Computed values

cubic CoSi (P2<sub>1</sub>3), Ar<sub>Co</sub> by RPBE (remark: not checked against measurements) => ΔE<sub>f</sub> relative to the most stable Ar site (Co-rich limit set by E<sub>f</sub> = 0 for a native defect) 2.88 eV, ΔE<sub>f</sub> relative to the most stable Ar site (Si-rich limit set by E<sub>f</sub> = 0 for a native defect) 0.00 eV, formation energy relative to the most stable Ar site, at the midpoint of the chemical potential range 1.15 eV
ZnTe (F-43m), slip by 1/2[1-10] on (110) by r2SCAN (remark: not checked against measurements) => unstable stacking energy, atoms relaxed only perpendicular to the fault plane 865 mJ/m², fraction of the full slip at which the generalized stacking fault energy peaks, relaxed only along the normal 0.5, τ<sub>max</sub> (relaxed only along the normal) 7.15 GPa
gaseous AlMe(NMe2)2, name: bis(dimethylamido)(methyl)aluminium by binary-encounter-Bethe (BEB) theory on Hartree-Fock orbitals with an ωB97M-V threshold (remark: not checked against measurements) => electron-impact ionization rate constant (Maxwellian EEDF, T<sub>e</sub> = 2 eV) 7.1e-16 m³/s, electron-impact ionization rate constant (Maxwellian EEDF, T<sub>e</sub> = 3 eV) 4.8e-15 m³/s, electron-impact ionization rate constant (Maxwellian EEDF, T<sub>e</sub> = 5 eV) 2.9e-14 m³/s, electron-impact ionization rate constant (Maxwellian EEDF, T<sub>e</sub> = 10 eV) 1.5e-13 m³/s
amorphous In-Ga-Zn oxide (In:Ga:Zn = 5:1:6), Zn atom (bonded to 4 O; 2.52 Å from the defect) at interstitial H (charge +1; as a hydroxyl; nearest metals Zn at 2.2 Å, Zn at 2.5 Å, In at 2.6 Å, In at 2.7 Å and Ga at 2.9 Å) by r2SCAN (remark: such values missed their lab check; a learned potential made the glass) => ⁶⁷Zn quadrupole coupling constant (C_Q) 29.2 MHz, η<sub>Q</sub> 0.53
atomic Cl adsorbed on α-cristobalite SiO2(101) with 4.9 Cl per nm², adsorbate surface density 0.61 × 10¹⁸ m⁻² by rev-vdW-DF2//r²SCAN+rVV10 (remark: not checked against measurements) => adsorption energy E<sub>ads</sub> (negative = exothermic) -0.44 eV, binding energy relative to ½ Cl<sub>2</sub> (negative = more stable than ½ Cl<sub>2</sub>) 0.98 eV
Si(100)-(2×1):H surface (one H per dimer atom) after substitution of Cl for H at 5.1 sites/nm², recoil ejection of SiCl from the surface, SiCl group with 3 Si–Si bonds to the solid and its Si at 1.93 Å below the outermost atom, launched as a whole with 9.554 eV along the outward normal, 1.18 nm² surface cell, T = 0 K, single trajectory by r²SCAN molecular dynamics => normal translational energy of SiCl at t = 121.74 fs 0.69 eV, normal translational energy of SiCl at t = 161.34 fs 0.45 eV
Ge–Ge bond cleavage by water in the Ge cluster model GeH(GeH<sub>3</sub>)(OH)-GeH<sub>3</sub> in the aqueous phase, neat H₂O, direct path not via an adduct, 3 added explicit H₂O by PBE0-D3(BJ)/SMD//B3LYP-D4 (remark: this method missed its lab check; the change with temperature is unreliable; ωB97M-V's barriers for Ge and SiGe are far above those from measured etch rates) => log10 of the Eyring rate constant per bond (s⁻¹) in pure water at 80 °C -9.3, log10 of the Eyring rate constant per bond (s⁻¹) in pure water at 160 °C -6.6
reaction AsO<sub>2</sub>I(g) + e⁻ → AsOI⁺(g) + O⁻(g) + e⁻ by PBE0-D3(BJ)//ωB97X-D3(BJ) (remark: not checked against measurements) => thermochemical threshold E<sub>th</sub>(0 K) 11.11 eV